First-principles data

compound	system	functional	remark	free-surface segregation energy from a substitutional site in bulk Mo (negative if bound) (solute at its most stable site on either fracture surface) [eV]
Mn at the symmetric Σ17 [001] tilt grain boundary with (530) boundary plane in bcc Mo	one solute per 0.87 nm² of boundary area	DFT-r2SCAN	not checked against measurements	-1.25